First-principles data

Crystal & Symmetry & Case & Method & Remark & Result \\
\hline
CdSnS2 & P4/mmm & (110) surface, 11.1 Å film & PBE+D3(BJ) & - & DOS near EF (about ±0.2 eV) 0.144 states/eV per atom \\
trigonal ordered MnS0.5Se0.5 & P3m1 & - & DFT-PBEsol & not the ground state; doubtful & DOS near EF (about ±0.2 eV) 0.361 states/eV per atom; spin polarization around the Fermi energy -37.40 % \\
orthorhombic TaNbW2O8 & Cmm2 & (010)-oriented surface, 10.5 Å slab & DFT-PBEsol & - & DOS near EF (about ±0.2 eV) 0.415 states/eV per atom \\
PtNiSi2 & Pmn21 & (100) surface, 5.2 Å film & DFT-PBE & - & DOS near EF (about ±0.2 eV) 0.435 states/eV per atom \\
TiVSi4 & P2/c & (010) surface, 16.9 Å film & DFT (r2SCAN) & - & DOS near EF (about ±0.2 eV) 0.597 states/eV per atom \\
ScBSe3 & I-4m2 & (100) surface, 7.2 Å film & DFT-PBEsol & - & DOS near EF (about ±0.2 eV) 0.144 states/eV per atom \\
CrB-type nickel monoboride & - & - & DFT-PBE & - & DOS near EF (about ±0.2 eV) 0.286 states/eV per atom; Fermi velocity averaged over the Fermi surface 4.774 10⁵ m/s \\
tetragonal TiWO4 & I-4m2 & - & r2SCAN+SOC & - & DOS near EF (about ±0.2 eV) 0.303 states/eV per atom \\
rock-salt ZrN & Fm-3m & (001) surface, 11.4 Å film & WC & - & DOS near EF (about ±0.2 eV) 0.343 states/eV per atom \\
trigonal PtZnSn2 & P-3m1 & (10-10)-oriented surface, 15.2 Å slab & DFT (r2SCAN) & - & DOS near EF (about ±0.2 eV) 0.390 states/eV per atom \\
B1 scandium monosulphide & - & (110)-oriented surface, 14.6 Å slab & DFT-PBE & - & DOS near EF (about ±0.2 eV) 0.581 states/eV per atom \\
cubic SmCd & Pm-3m & - & DFT-PBEsol & - & DOS near EF (about ±0.2 eV) 4.665 states/eV per atom; Fermi velocity averaged over the Fermi surface 0.982 10⁵ m/s; spin polarization around the Fermi energy 85.34 %; largest local spin magnetic moment μ_spin 6.006 μB \\
B2 AlRu & - & (110)-oriented surface, 4.2 Å slab & RPBE & - & DOS near EF (about ±0.2 eV) 1.525 states/eV per atom \\
TiMoN2 & P-3m1 & - & DFT-PBE & - & DOS near EF (about ±0.2 eV) 0.264 states/eV per atom \\
tetragonal InPb4Te5 & I4/mmm & (110)-oriented surface, 12.8 Å slab & DFT (r2SCAN) & - & DOS near EF (about ±0.2 eV) 0.144 states/eV per atom \\
CrB-type ZrNi & - & (001)-oriented surface, 8.1 Å slab & DFT-PBE & - & DOS near EF (about ±0.2 eV) 0.982 states/eV per atom \\
purple plague (AuAl2) & Fm-3m & (111) surface, 6.9 Å film & DFT-PBEsol & - & DOS near EF (about ±0.2 eV) 0.588 states/eV per atom \\
orthorhombic Ag3Sn & Pmmn & (100)-oriented surface, 9.5 Å slab & DFT (LDA) & - & DOS near EF (about ±0.2 eV) 0.239 states/eV per atom \\
orthorhombic CoNiGeSi & Pmm2 & (110)-oriented surface, 6.7 Å slab & r2SCAN+rVV10 & doubtful: the cell's symmetry or starting geometry may have kept it from a lower structure & DOS near EF (about ±0.2 eV) 0.663 states/eV per atom \\
δ-Al3Ni2 & - & (0001)-oriented surface, 19.6 Å slab & PBE+D2 & - & DOS near EF (about ±0.2 eV) 0.263 states/eV per atom \\
Sc2Pb & - & thin film exposing the (10-10) face, thickness ≈ 9 Å, Hf substituted for the outermost Sc & DFT-PBEsol & - & DOS near EF (about ±0.2 eV) 1.593 states/eV per atom \\
ε-Ti2N & P42/mnm & (001) surface, 7.5 Å film & DFT-PBE & - & DOS near EF (about ±0.2 eV) 0.905 states/eV per atom \\
Hf2Au & - & (110) film, about 9 Å thick & DFT (r2SCAN) & - & DOS near EF (about ±0.2 eV) 1.211 states/eV per atom \\
tetragonal WSi2 & I4/mmm & (110) surface, 11.4 Å film & DFT (LDA) & - & DOS near EF (about ±0.2 eV) 0.474 states/eV per atom \\